Formula & System & Functional & Remark & Gallium-71 quadrupolar coupling C_Q [MHz] \\
\hline
amorphous phase of InGaZnO$_4$ (270 K/ps quench) & Ga atom (bonded to 4 O at 1.77 to 1.89 Å), defect-free, melt-quenched sample 3 & r2SCAN with semicore states & such values missed their lab check; a learned potential made the glass & -26.1 \\